At the HLE17 level, Bi1 Rh1 Ti1 [F-43m, No. 216] shows a hole conductivity effective mass (directional harmonic mean) of 0.758 mₑ.

According to PBEsol, LiZrRuP [F-43m] has a hole conductivity effective mass (directional harmonic mean) of 0.647 mₑ, a Hill-averaged shear modulus GH of 63.83 GPa, an aggregate Young's modulus Y (VRH) of 169.8 GPa, a single-crystal elastic constant C11 of 225.5 GPa and a single-crystal elastic constant C12 of 137.7 GPa.

At the r2SCAN level, Al1 K2 Te4 Tl1 [I-42m, No. 121] shows a hole conductivity effective mass (directional harmonic mean) of 0.684 mₑ, a highest zone-center phonon frequency of the computed cell of 294.2 cm⁻¹ and a ΔE_mix vs. I4/mcm KTlTe2 and I4/mcm KAlTe2 of 6.721 meV per atom.

According to r2SCAN, Br2 Ga1 I1 [P63/mmc, No. 194] has a hole conductivity effective mass (directional harmonic mean) of 1.092 mₑ.